With GGA-PBE, we obtain for 4H-silicon carbide (initial space group P63mc) a relative energy E_rel (reference: R3m structure) of -0.74 meV per atom.